## silver diffusion along the Σ=5 (001) twist boundary of face-centred cubic Cu
GGA-PBEsol results
remark: the same calculation in r2SCAN missed its lab check
segregation energy from the energetically most favorable site in bulk copper (negative if exothermic): -0.51 eV

## Aurivillius-phase SrBi2Ta2O9 in Cmc21, N on O's site, on the 8b site with 1 Ta neighbours at a mean 1.89 Å
r2SCAN with HSE06 band edges results
remark: such peaks were too low in GaN; this method missed its lab check on levels
emission maximum assuming radiative electron capture by a center of charge 0: 1.14 eV

## silicon in No. 227, Mn substituting for Si at the interstitial-type Frank partial, Burgers vector 1/3⟨111⟩, line along ⟨110⟩, fault plane (111), core structure: 5/7 ring, with every atom fourfold, one defect per 15.4 Å of line
HSE06 on r2SCAN geometries results
remark: not checked against measurements
ground-state charge of the core-segregated defect with E_F at the middle of the band gap: 0.00 e
lowest-formation-energy charge state in the bulk crystal, E_F at midgap: 0.00 e
core-site defect level (0/-1) above bulk E_v: 0.67 eV
bulk defect level (+1/0) above E_v: 0.26 eV
bulk defect level (0/-1) above E_v: 0.61 eV
bulk defect level (-1/-2) above E_v: 1.00 eV

## the reaction SiBrI* → SiBr* + I* on Si/Ti-terminated C54-TiSi2(131) (axes a < b < c)
optB88-vdW//rev-vdW-DF2 results
remark: the same calculation in rev-vdW-DF2 missed its lab check; a bond is so stretched that an adsorbate may be little more than its pieces; the saddle has no imaginary mode on a rigid slab; further bonds break past the saddle; the top lies below the separated reactants or products
activation energy from the adsorbed reactant: 0.03 eV

## fluorinated monoclinic ZrO2(-111), with 18.0 F per nm², reaction Zr(OCH3)2* + 2 F* → Zr vacancy + ZrF2(OCH3)2(g) at a top Zr atom (originally bonded to 6 F; already out on the surface, 6.4 Å from its lattice site), in a rebuilt form of the surface, 1.33 nm² cell
r2SCAN+rVV10 results
remark: not checked against measurements; includes a rearrangement of the surface; the surface has many rebuilt forms, and lower ones may exist; the surface is metastable, as it has a lower form
desorption energy (E_des) of the etch product: 3.37 eV

## 4H-silicon carbide, defect pair of F incorporated on the C sublattice and vanadium incorporated on the Si sublattice, 4H polytype, charge +2, spin 1, on the hexagonal site of C and the quasi-cubic site of Si, about C1 symmetry, nucleus: Si with 4 C at 1.86 to 1.89 Å, 3.09 Å from the atom with the most spin
HSE results
local spin population from Voronoi analysis: 0.008 electrons
s-orbital spin population in the atom's PAW sphere: 0.003 electrons
PAW-sphere p spin population of the atom: 0.005 electrons
d contribution to the site's PAW-sphere spin magnetisation: -0.001 electrons

## amorphous In-Ga-Zn-O (In:Ga:Zn = 2:1:2), In atom (with a share of the trapped electrons; neighbours O at 2.16, 2.19 and 2.21 Å; nearest metal Zn at 2.59 Å; 1.94 Å from the defect) at an O vacancy with one H 3.5 Å away (charge -1; as H on metal; the missing O was bonded to 1 In, 1 Ga and 1 Zn; the metals nearest to the vacant site are Zn at 1.7 Å, In at 1.9 Å, In at 2.4 Å, Zn at 3.3 Å and In at 3.4 Å)
r²SCAN results
remark: a learned potential made the glass; it may ionize in a larger cell; metals trap two of the electrons, and in HSE06 such forms are almost never as stable as charge +1
increase in s-electron count within the atomic sphere relative to the same atom without the defect: 0.22

## hydroxylated bixbyite In2O3(111), with 3.4 bridging OH per nm², C atom (in C2F3O2; bonded to 3 F and C) of the adsorbed product of the step OH* + CF3COOH → O2CCF3* + H2O, coverage 0.56 per nm²
PBEsol ΔSCF on r2SCAN+rVV10 geometries results
remark: its lab check passed, but had no case like this; the product may have lower forms
C 1s binding energy (referenced to the vacuum level of the adsorbate-free surface, calibrated to one measured line): 296.70 eV

## cubic zinc-blende AlN with 12.5% of the cations substituted by Sr and 12.5% by Si, stress-free, one quasi-random Al36Sr6Si6N48 cell
r2SCAN+rVV10 results
crystal volume per cation-sublattice site: 22.42 Å3

## bare Pnma-NiSi(010) (shortest cell edge along b), surface Si atom (bonded to 4 Ni and Si, and to C and Ni of the adsorbate; level with the adsorbate-free surface's top heavy atom) beside intact adsorbed Ni(CO)4, coverage 0.89 per nm²
RPBE ΔSCF on r2SCAN+rVV10 geometries results
remark: its lab check passed, but had no case like this; the thin slab distorts; the surface is metastable, as it has a lower form; partly dissociated, with a bond stretched by over 18%; at best metastable, as a reacted form is lower
E_B(Si 2p3/2) (E_F = 0, calibrated to one experimental line): 99.85 eV
ΔBE(Si 2p3/2) vs. the substrate peak: 0.17 eV

## monoclinic (P21/c) Hf0.5Zr0.5O2 with Zn on 3.12% of the cation sites and compensating vacancies on 1.56% of the O sites, clamped to the polar phase's (001) plane at +2% biaxial strain, in its own lowest orientation, one quasi-random Zr16Hf15ZnO63 cell
HSE06 on r2SCAN+rVV10 geometries results
remark: not checked against measurements
highest occupied state relative to that of the polar Pca2_1 film (anion alignment): -0.02 eV
conduction band edge relative to that of the polar Pca21 film, with levels aligned at the anions: 0.28 eV

## α-quartz silica, defect pair of Ga incorporated on the Si sublattice and Mg incorporated on the Si sublattice (Ga_Si–Mg_Si), in its lowest form at each charge
r²SCAN results
remark: depends on the cell's size; not checked against measurements
Ω_rel for q = -1 with E_F at the valence-band maximum: 26.4 Å3
relaxation volume in charge state -1 with the Fermi level at the conduction band minimum: 11.4 Å3
∂E^f/∂ε_biax, (001) plane, tensile ε > 0, q = -1, E_F = VBM: -174 meV/%
dE_f/dε for uniaxial stress ∥ [100] (ε > 0 in tension, q = -1, E_F = E_VBM, min. over orientations): -106 meV/%
formation energy change per unit tensile strain under [100] uniaxial stress, highest value over orientations, q = -1, E_F at the valence band maximum: -18 meV/%